Within mBEEF, Cs2GeCl5Br (I4mm) is found to have a mean electron mass of 0.72 electron masses.
Ruddlesden-Popper distrontium titanate (strained +1.5% in shear between [110] and [001]) was studied in SOGGA11 (remark: doubtful), where its mean electron mass equals 0.67 electron masses.
MgPbS$_2$ (Pmc2$_1$) was studied in AM05, where its mean electron mass equals 0.56 electron masses.
Within DFT (r2SCAN), Cs2TaOCl5 (I4mm) (remark: doubtful) is found to have a mean electron mass of 1.75 electron masses.
Pb2YSbO6 (Fm-3m) was studied in DFT (r2SCAN), where its mean electron mass equals 0.32 electron masses.
CsAuC$_2$ (P4$_2$/mmc) was studied in DFT (PBEsol), where its mean electron mass equals 0.35 electron masses.
Within DFT (PBEsol), hexagonal delafossite ScCuO$_2$ (uniaxial strain ∥ [0001]: -0.75%) is found to have a mean electron mass of 0.97 electron masses.
Mo2Se3Te (P3m1) was studied in rev-vdW-DF2, where its mean electron mass equals 0.56 electron masses.
Within DFT (PBEsol), Fr$_4$NaAg$_3$S$_4$ (C2/m) is found to have a mean electron mass of 0.63 electron masses.
Within MGGAC, C$_{26}$H$_{18}$Se$_2$ (P-1) (at a pressure of 4 GPa) (remark: doubtful) is found to have a mean electron mass of 4.93 electron masses.
Within DFT (r2SCAN), PbBeSTe (I-4m2) (remark: doubtful) is found to have a mean electron mass of 0.32 electron masses.
Within r2SCAN+D3(BJ), LiCaCl$_3$ (Cmc2$_1$) is found to have a mean electron mass of 1.21 electron masses.
Within DFT (PBEsol), CdPb$_3$S$_3$Se (R3m) is found to have a mean electron mass of 0.23 electron masses.
YGaH$_6$ (Fm-3m) was studied in DFT (r2SCAN), where its mean electron mass equals 0.32 electron masses.
C$_{24}$H$_{20}$Si (P-42$_1$c) (+1% (110) biaxial strain, out-of-plane dimension fixed) was studied in r2SCAN+D3(BJ), where its mean electron mass equals 1.94 electron masses.
Within r2SCAN+D3(BJ), C$_2$H$_2$N$_6$O$_4$ (P2$_1$/c) (at a pressure of 4 GPa) (remark: doubtful) is found to have a mean electron mass of 5.17 electron masses.
Pb$_2$SnSiAs$_4$ (I-4) was studied in DFT (r2SCAN), where its mean electron mass equals 0.48 electron masses.
Within AM05, KCuBi2O2Se2 (P-4m2) is found to have a mean electron mass of 0.13 electron masses.
NaScTe$_2$ (R-3m) was studied in hybrid DFT (HSE06), where its mean electron mass equals 0.55 electron masses.
Within DFT (r2SCAN), Al$_4$BP$_5$ (R3m) is found to have a mean electron mass of 0.21 electron masses.
Al3B3P4As2 (P3m1) was studied in DFT (r2SCAN), where its mean electron mass equals 0.41 electron masses.
Within rev-vdW-DF2, zirconium(IV) molybdate (P-3m1) (uniaxial strain ∥ [11-20]: +2%) (remark: doubtful: the cells may differ in a second way, such as a distortion that only some of them made, so their differences needn't come from the stated change) is found to have a mean electron mass of 1.00 electron masses.
Within HSE06+D3(BJ), C5H10N2Te2 (C2/c) (at 4 GPa) is found to have a mean electron mass of 1.10 electron masses.
Na$_5$H$_4$F (R-3m) (+1% (0001) biaxial strain, out-of-plane dimension fixed) was studied in mBJ, where its mean electron mass equals 0.66 electron masses.
Within DFT (PBEsol), WAlO$_4$ (C2/m) (remark: doubtful) is found to have a mean electron mass of 3.38 electron masses.
Within DFT (r2SCAN), Cu2ZnSiS2Se2 (Fmm2) (at 12 GPa) (remark: doubtful) is found to have a mean electron mass of 0.23 electron masses.
Within DFT-LDA, gold trichloride (P2$_1$/c) ((001) biaxial strain, ε = +1%) is found to have a mean electron mass of 2.47 electron masses.
Within DFT-LDA, CS$_{14}$ (R-3m) (at a pressure of 1.5 GPa) is found to have a mean electron mass of 0.52 electron masses.
CaMgMo2N6 (P1) (-2% biaxial strain in the (010) plane) was studied in DFT (PBEsol) (remark: doubtful: it relaxed to a cell whose proportions differ from the given one's by over 8%), where its mean electron mass equals 0.71 electron masses.
Within r2SCAN+D3(BJ), C4H10N2S4 (P21/c) is found to have a mean electron mass of 1.31 electron masses.
Within SOGGA11, Sr$_2$ZrHfO$_6$ (C2/m) is found to have a mean electron mass of 0.62 electron masses.
La$_3$Y$_2$LuO$_9$ (P3m1) ((10-10) biaxial strain, ε = -0.75%) was studied in DFT (r2SCAN) (remark: doubtful), where its mean electron mass equals 2.12 electron masses.